Calculated properties

Crystal, Symmetry, Method, Formation energy from the elements [eV atom⁻¹]
trigonal NaLiCa2In2F12, No. 143, GGA-PBEsol, -3.1
SrSnO2, Pmmn, LDA, -2.3